Simulation summary

compound & system & theory & remark & thermochemical threshold at 0 K [eV] \\
\hline
gas-phase reaction e + ZnHF → ZnF + H⁺ + 2e & - & ωB97M-V//ωB97X-D3(BJ) & not checked against measurements & 16.94 \\
gas-phase dissociative ionization e⁻ + Ni(CO)2(py) → Ni(CO)2 + pyridine⁺ + 2 e⁻ & py: pyridine & PBE0-D3(BJ)//ωB97X-D3(BJ) & not checked against measurements & 10.02 \\
dissociative electron capture by gaseous IrS$_{3}$ to give IrS$_{2}$ + S⁻ & - & CCSD(T)//ωB97X-D3(BJ) & not checked against measurements; some of this molecule's thresholds have a large triples correction & 1.77 \\
gas-phase dissociative ionization e⁻ + MoCl3(NMe2) → MoCl2(NMe2) + Cl⁺ + 2 e⁻ & - & ωB97M-V//ωB97X-D3(BJ) & not checked against measurements & 16.37 \\